Simulation summary

Calculations on SnPbTe2 in Pmmm, no. 47 with MS2 (remark: doubtful: it includes the strain energy of another functional's geometry) yield an energy relative to the Pmm2 order of -0.793 meV/atom. With PET-MAD-S 1.6 (machine-learned potential), we obtain for In4P2BiSb in Pm, no. 6 (ordered, space group Pm, 50% unlike pairs) an energy relative to the Pmm2 order of 0.496 meV/atom. Calculations on Sn3Ni4Sb in C2/c, no. 15 with optPBE-vdW (remark: doubtful: it includes the strain energy of another functional's geometry) yield an energy relative to the Pmm2 order of -0.545 meV/atom. Calculations on HgZn3Se4 in Pmm2, no. 25 (Pm ordering) with PBEsol yield an energy relative to the Pmm2 order of 0.000 meV/atom. Calculations on TaCoIrAl5 in P1 with HSE06 (remark: doubtful: it includes the strain energy of another functional's geometry) yield an energy relative to the Pmm2 order of 23.26 meV/atom. With PET-MAD-S 1.6 (machine-learned potential), we obtain for GaAlS2Te in Cc, no. 9 an energy relative to the Pmm2 order of -0.988 meV/atom. With PBEsol+D3, we obtain for Cd4SSeTe2 in Amm2, no. 38 (remark: doubtful: it includes the strain energy of another functional's geometry) an energy relative to the Pmm2 order of 2.384 meV/atom. Calculations on HgCdSSe in I-4m2, no. 119 with r²SCAN yield an energy relative to the Pmm2 order of -0.977 meV/atom.